{"compound": "Sn3Cd2ZnO6", "space_group": "P4mm", "method": "LDA", "remark": "doubtful: so small a gap may close between the k-points", "calculated VBM–CBM gap [eV]": 0.02}
{"compound": "Al3B2N3As2", "space_group": "R3m", "method": "HSE06", "calculated VBM–CBM gap [eV]": 0.00}
{"compound": "HfKCl3", "space_group": "P6_3/mmc", "method": "TM", "calculated VBM–CBM gap [eV]": 0.00}
{"compound": "In3As2Sb", "space_group": "Immm", "system": "+3% biaxial strain in the (001) plane", "method": "HSE06", "calculated VBM–CBM gap [eV]": 0.00}
{"compound": "β-caesium lead bromide", "system": "-1% uniaxial strain along [001]", "method": "B3LYP", "calculated VBM–CBM gap [eV]": 3.17}
{"compound": "Ru3Ti5", "space_group": "P4/mmm", "system": "+0.8% biaxial strain in the (100) plane", "method": "PBEsol", "calculated VBM–CBM gap [eV]": 0.00}
{"compound": "Sc2NbSb", "space_group": "P4/mmm", "method": "r²SCAN", "calculated VBM–CBM gap [eV]": 0.00}
{"compound": "arsenous chloride", "space_group": "R-3", "system": "at 1.5 GPa", "method": "B1WC", "calculated VBM–CBM gap [eV]": 4.74}